Calculated properties

Sc3InAl2N6 (C2/m), neutral In-on-Sc antisite (site 2 of 2), 36-atom cell, from the pure elements; r²SCAN+rVV10 (remark: doubtful: it includes the strain energy of another functional's geometry); formation energy E_f: 4.80 eV
HfNi3Ge2 (P63/mmc), neutral Ge-on-Ni antisite (Ge_Ni) (11-fold site), 36-atom cell, from the pure elements; BEEF-vdW (remark: doubtful: it includes the strain energy of another functional's geometry); formation energy E_f: 2.03 eV
PtInF6 (P-1), neutral Li at an interstitial site (Li_i), 32-atom cell, from the pure elements; r2SCAN (remark: doubtful: it includes the strain energy of another functional's geometry); formation energy E_f: -3.75 eV
HgZn4S4Se (Cm), neutral S vacancy defect (Vac_S) (site 2 of 4), 30-atom cell, from the pure elements; PBEsol; formation energy E_f: 1.00 eV